DFT results

Compound; Space group; System; experimental value; Method; Remark; Formation energy [eV/atom]
TiWAs₂; Imm2, #44; -; -; DFT-PBEsol; -; -0.52
RhPtPb₄; I422, #97; -; -; PET-OMAD-S (machine-learned potential); -; -0.10
TaNbP2; P3m1; -; -; DFT-PBEsol; -; -0.64
Ta₂NbCN₂; Pm, #6; -; -; DFT-r2SCAN; -; -1.03
InGaAs₂; P3m1, #156; -; -; DFT-r2SCAN; doubtful: it includes the strain energy of another functional's geometry; -0.39
Hf₂CS MAX phase; -; -; -; r²SCAN+rVV10; doubtful: it includes the strain energy of another functional's geometry; -1.59
MoSiC₂; P6₃mc, #186; -; -; DFT (LDA); doubtful: it includes the strain energy of another functional's geometry; 0.29
LaScHf2O7; C2/c; C2 order with 33% unlike pairs; -; DFT-r2SCAN; doubtful: it includes the strain energy of another functional's geometry; -3.72
NbO2; I41/a; -; NbO2 (tetragonal, I41/a): formation enthalpy = -807 kJ/mol (298 K); DFT-PBEsol; -; -2.68
CdCrSi; C2, #5; -; -; DFT (LDA); doubtful: it includes the strain energy of another functional's geometry; 0.21
InGaSb₂; Ima2, #46; -; -; PET-MAD-S 1.6 (machine-learned potential); -; -0.22
WMo; Cmmm, #65; -; -; DFT-PBE; -; 0.00
InGa₃As₄; P3m1, #156; -; -; SCAN; doubtful: it includes the strain energy of another functional's geometry; -0.34
TiNbCu₄Al₂; P4/mmm, #123; -; -; PET-OMat-S (machine-learned potential); -; -0.20
Zr₂MoRu₃Si₃; Amm2, #38; -; -; DFT-PBEsol; -; -0.79
KBeN; Cmce, #64; -; -; PBE+D4; doubtful: it includes the strain energy of another functional's geometry; -0.54
NiAs-type VP; P6₃/mmc, #194; -; formation enthalpy = -255.2 kJ/mol (298 K); DFT-PBEsol; -; -0.91
La₂Ni₈GaCu; P6̄m2, #187; -; -; MACE-MPA-0 (machine-learned potential); -; -0.34
ZrGeO₄; R3̄m, #166; -; -; DFT-PBEsol; -; -2.45
Li₄TaIr₃O₈; R3̄m, #166; -; -; DFT-PBEsol; -; -1.28
CdHg₅Te₆; C2, #5; -; -; PET-OMat-S (machine-learned potential); -; -0.15
BaPbTi₂O₆; P4mm, #99; -; -; DFT-PBE; -; -2.72
GeSe; P6₃/mmc, #194; -; GeSe (Pnma): formation enthalpy = -50.3 kJ/mol (298.15 K); SCAN; doubtful: it includes the strain energy of another functional's geometry; -0.09
Mg₂SmNd; Fm3̄m, #225; -; -; DFT-r2SCAN; -; -0.03
In₃B₃N₅As; P3m1, #156; -; -; PET-OMat-S (machine-learned potential); doubtful: it includes the strain energy of another functional's geometry; 0.09
InAl₄N₅; R3̄m, #166; -; -; DFT-PBEsol; -; -1.00
ZrTiGe₂S₈; Immm, #71; -; -; DFT (LDA); doubtful: it includes the strain energy of another functional's geometry; -0.79
MgCdSn₂O₆; Pmn2₁, #31; -; -; DFT-PBEsol; -; -1.81
FePt₄Ni₃; P4mm, #99; -; -; DFT-PBEsol; -; -0.09
Rb₂MoCl₆; Fm3̄m, #225; -; formation enthalpy = -1479 kJ/mol (single crystal, 298 K); DFT-PBE; -; -1.48
Na2CoTi3O8; R3; -; -; PBE+U; -; -2.85
MgHgZnTe₃; P3m1, #156; P3m1-type order, 50% pairs of dissimilar atoms; -; r²SCAN+SOC; doubtful: it includes the strain energy of another functional's geometry; -0.59